DFT results

## SnBi in I-4m2, biaxial ε_∥ = +2.4%, (100) plane
DFT-r2SCAN results
remark: doubtful
total energy per atom referenced to zero strain: 6.916 meV/atom

## Pb₃CdTe₄ in Imma, biaxial ε_∥ = -1.6%, (100) plane
DFT-PBEsol results
total energy per atom referenced to zero strain: 7.321 meV/atom
average in-plane normal stress (+ tensile, − compressive): -2.333 GPa

## Mn₂NiO₃ in P-3m1, ε_[0001] = -0.8%, uniaxial
rigid-ion Morse (force field) results
total energy per atom referenced to zero strain: 0.450 meV/atom
applied uniaxial stress (σ > 0 for tension): -1.744 GPa

## wurtzite indium antimonide, [0001], [11-20] shear strain component = +2.25%
PET-OMat-S (machine-learned potential) results
total energy per atom referenced to zero strain: 0.870 meV/atom
shear stress σ_s: 0.345 GPa

## tin disulfide (SnS₂) in Fd-3m, (001) in-plane biaxial strain of +2.25%, no out-of-plane cell relaxation
PET-OMat-S (machine-learned potential) results
total energy per atom referenced to zero strain: 6.232 meV/atom
average in-plane normal stress (+ tensile, − compressive): 1.706 GPa

## orthorhombic-I hafnium oxide in Pbca, (001) in-plane biaxial strain of +1.6%, no out-of-plane cell relaxation
DFT-PBEsol results
total energy per atom referenced to zero strain: 9.276 meV/atom
average in-plane normal stress (+ tensile, − compressive): 8.381 GPa

## rubidium bromide (RbBr) in Pm-3m, [001], [110] shear strain component = +2.25%
MACE-MPA-0 (machine-learned potential) results
total energy per atom referenced to zero strain: 0.340 meV/atom
shear stress σ_s: 0.133 GPa

## ScRuGe in P-62m, biaxial ε_∥ = -1.2%, (0001) plane
DFT (LDA) results
remark: doubtful
total energy per atom referenced to zero strain: 3.351 meV/atom